{"compound": "amorphous InGaZnO4", "system": "Ga atom (bonded to 4 O; 3.50 Å from the defect) at interstitial H (charge -1; as a hydroxyl; nearest metals Zn at 2.3 Å, Zn at 2.5 Å, Ga at 2.6 Å, Zn at 2.6 Å and Ga at 2.7 Å)", "method": "r2SCAN", "remark": "not checked against measurements; a learned potential made the glass; metals trap two of the electrons, and in HSE06 such forms are almost never as stable as charge +1; without the cell's charged background, about 0.2 eV higher per unit of positive charge; with the core hole its sign may differ", "Ga 1s XPS binding energy shift (initial-state approximation) referenced to the mean of all Ga sites in the defect-free film [eV]": -0.24, "Ga 1s binding energy shift without final-state effects, relative to the same atom in the absence of the defect [eV]": -0.28}